{"formula": "4H-SiC", "sg": "P63mc", "case": "In on C's site, 4H polytype, hexagonal (h) C site, charge +1, 2 unpaired electrons, no free-carrier scattering, 1e20 defects/cm³, averaged over directions", "xc": "r2SCAN + T-matrix and Boltzmann transport", "remark": "this method missed its lab check on dopants that give free carriers; the defect's scattering is probably a little low; leaves out scattering by the defect's spin or reorientation", "lattice thermal conductivity at 300 K with a boundary scattering length of 20 nm [W m-1 K-1]": 22.0, "lattice thermal conductivity at 300 K with a boundary scattering length of 100 nm [W m-1 K-1]": 41.6, "lattice thermal conductivity at 300 K with a boundary scattering length of 1000 nm [W m-1 K-1]": 62.2}